Simulation summary

- trigonal In₄Al₃GaS₂Se₆ (space group P3m1): B3LYP (remark: doubtful: it includes the strain energy of another functional's geometry) excess enthalpy over a mechanical mixture of P3m1 In₂Ga₂SSe₃ and P3m1 In₂Al₂SSe₃ -4.374 meV per atom